{"compound": "orthorhombic Cu2ZnGeTe4", "space_group": "Aem2, No. 39", "method": "BLYP", "calculated band-gap energy [eV]": 0.0}
{"compound": "tetragonal Hf2VIn", "space_group": "P4/mmm, No. 123", "method": "N12", "density of states N(E) averaged over approximately E_F ± 0.2 eV [states/eV per atom]": 1.059, "average v_F [10⁵ m/s]": 2.881, "Hill shear modulus [GPa]": 53.46, "Young's modulus E in the Hill approximation [GPa]": 139.8, "elastic constant C11 [GPa]": 170.7, "elastic constant C12 [GPa]": 104.2}
{"compound": "tetragonal HfTa7", "space_group": "P4/mmm, No. 123", "method": "MACE-MPA-0 (machine-learned potential)", "Hill shear modulus [GPa]": 27.19, "Young's modulus E in the Hill approximation [GPa]": 77.53, "elastic constant C11 [GPa]": 224.8, "elastic constant C12 [GPa]": 152.3, "elastic constant C13 [GPa]": 158.6, "elastic constant C33 [GPa]": 186.7}
{"compound": "orthorhombic Ca3Mn2CoRu3Sb6", "space_group": "F222, No. 22", "method": "TM", "remark": "doubtful: it includes the strain energy of another functional's geometry", "ΔH_f [eV/atom]": -0.3}
{"compound": "hexagonal LaFCl2", "space_group": "P63/mmc, No. 194", "method": "HSE06+D3", "calculated smallest direct gap [eV]": 6.037}
{"compound": "ZrIr3Ge2Si2", "space_group": "Pm", "method": "HSE", "volume per atom [Å³ per atom]": 17}
{"compound": "tetragonal magnesium orthotitanate (Mg2TiO4)", "space_group": "P4122, No. 91", "method": "SevenNet-l3i5 (machine-learned potential)", "volume per atom [Å³ per atom]": 11}
{"compound": "monoclinic Ni3Fe2Co3", "space_group": "Pm, No. 6", "method": "MEAM (force field)", "θ_D from the mean sound velocity [K]": 480.3}
{"compound": "La2TaNbO8", "space_group": "C2", "system": "+1.6% biaxial strain in the (100) plane", "method": "r²SCAN", "electron effective mass m* [m₀]": 2.51}
{"compound": "hexagonal tin carbide (SnC)", "space_group": "P63/mmc, No. 194", "method": "revTPSS", "remark": "doubtful: it includes the strain energy of another functional's geometry", "ΔH_f [eV/atom]": 1.2}
{"compound": "monoclinic HgZnSeTe", "space_group": "C2, No. 5", "system": "50% unlike-species pairs, P1 ordering", "method": "MACE-MPA-0+D3(BJ) (machine-learned potential)", "aggregate shear-wave velocity V_S [km/s]": 1.497, "θ_D from the mean sound velocity [K]": 163.8}
{"compound": "monoclinic KRb5Cu2Br4", "space_group": "C2/m, No. 12", "system": "constrained to the KRb5Au2Br4 lattice", "method": "HSE", "θ_D from the mean sound velocity [K]": 132.5}
{"compound": "CdI2-type silicon disulfide", "system": "[0001]–[11-20] shear strain: +2.25%", "method": "rev-vdW-DF2", "remark": "doubtful", "hole effective mass (harmonic mean over directions) [m₀]": 0.568}
{"compound": "rhombohedral MoNi3Ag4", "space_group": "R3m, No. 160", "system": "constrained to the CoNi3Ag4 lattice", "method": "GGA-PBEsol", "net magnetic moment μ [Bohr magnetons per atom]": 0.1}
{"compound": "tetragonal TiCu2Al", "space_group": "P4/mmm, No. 123", "system": "33% unlike-species pairs, P4/mmm ordering", "method": "RPA@PBEsol", "remark": "doubtful: it includes the strain energy of another functional's geometry", "energy relative to the Fm-3m ordering [meV per atom]": 114.0}
{"compound": "rhombohedral Fe7Cr6", "space_group": "R-3m, No. 166", "system": "constrained to the Fe7Mo6 lattice", "method": "GGA-PBEsol", "remark": "doubtful", "density of states N(E) averaged over approximately E_F ± 0.4 eV [states/eV per atom]": 1.412, "spin polarisation near the Fermi level [%]": -2.11, "largest on-site spin moment [Bohr magnetons]": 1.906}
{"compound": "trigonal CdHg3Zn4Te8", "space_group": "P3m1, No. 156", "method": "DFT-LDA", "volume per atom [Å³ per atom]": 31}
{"compound": "rhombohedral silver chloride (AgCl)", "space_group": "R3m, No. 160", "method": "HSE", "calculated band-gap energy [eV]": 2.6, "experiment": "AgCl (rock-salt, Fm-3m): band gap = 3.2 eV (300 K, indirect)"}
{"compound": "hexagonal LuAgO2", "space_group": "P63/mmc, No. 194", "method": "r²SCAN", "calculated band-gap energy [eV]": 2.5}
{"compound": "trigonal HfZrTaS6", "space_group": "P3m1, No. 156", "system": "at a pressure of 1 GPa", "method": "r2SCAN+rVV10", "density of states N(E) averaged over approximately E_F ± 0.2 eV [states/eV per atom]": 0.288}
{"compound": "trigonal InGaNSb", "space_group": "P3m1, No. 156", "method": "v2-sregTM", "calculated band-gap energy [eV]": 0.0}
{"compound": "Sr2PtCu", "space_group": "P63/mmc", "method": "HSE", "density of states N(E) averaged over approximately E_F ± 0.2 eV [states/eV per atom]": 0.646}
{"compound": "monoclinic Sn2BiScSe2S3", "space_group": "Cm, No. 8", "system": "+2.4% (001) biaxial strain", "method": "GGA-PBEsol", "volume per atom [Å³ per atom]": 26}
{"compound": "triclinic CaAg2PbSSe3", "space_group": "P1, No. 1", "system": "at a pressure of 1 GPa", "method": "HSE", "calculated band-gap energy [eV]": 0.0}